With r²SCAN+rVV10, we obtain for LaYCu2Sb4 (P4mm) a density of states within about 0.2 eV of the Fermi level of 0.280 states/eV per atom.
With PET-MAD-S 1.6 (machine-learned potential), we obtain for K2TaNbO6 (P4mm) a volume of 12.9 Å³ per atom.